Calculated properties

With WC, we obtain for tetragonal CrIr₅As (#123) (using the CrPt₅As cell parameters) a density of states within about 0.2 eV of the Fermi level of 0.682 states/eV per atom, a spin polarisation near the Fermi level of 25.47 % and a largest spin moment on one atom of 1.079 μB. With PET-OMat-S (machine-learned potential), we obtain for tetragonal HfTiRuNi (#99) a volume of 15.3 Å³ per atom. With optB88-vdW, we obtain for orthorhombic LaTiO₃ ([010], [001] shear strain component = +6.75%) a density of states within about 0.4 eV of the Fermi level of 0.478 states/eV per atom. Calculations on HgCu8 (I4/mmm) with SevenNet-l3i5 (machine-learned potential) yield a shear modulus (Hill average) of 28.26 GPa, a Young's modulus (Hill average) of 78.97 GPa, an elastic constant C11 of 166.8 GPa, an elastic constant C12 of 96.66 GPa, an elastic constant C13 of 118.9 GPa and an elastic constant C33 of 149.7 GPa.